## Cs3Rb2NaBr6 [C2/m, monoclinic]
r2SCAN+rVV10 results
electron eff. mass (3° off the (100) normal): 0.38 m_e
conduction-band effective mass normal to that direction: 0.39 m_e

## LaRuAl4Si2 [P4/mmm]
r2SCAN meta-GGA results
interband contribution to ε2 at 3 eV: 17
interband contribution to ε2 at 5 eV: 9.4